Computed values

Ge1 Sn1 [P2/c]; DFT (LDA); d_min(Sn–any atom): 2.812 Å
Si1 Sn1 [Pm]; DFT-PBE; d_min(Sn–any atom): 2.578 Å